PBE+D3(BJ) run on Hf3ZrS8 [P-3m1], sheet, 2 layers finished: electron effective mass m* = 0.42 mₑ
r2SCAN+D3(BJ) run on Hf₃SSe₅ [P3m1], neutral antisite S on the Se sublattice (S_Se) (site 3 of 5), 36-atom cell finished: mean radial displacement of the defect's first coordination shell (positive outward) = -0.026 Å, maximum displacement of a host atom from its unrelaxed position = 0.027 Å
PBE run on WSBr [F-43m], (001) surface, 10.1 Å film finished: electron affinity (EA) = 3.89 eV
MS2 run on orthorhombic PdGe finished: density of states within about 0.4 eV of the Fermi energy = 0.268 states/eV per atom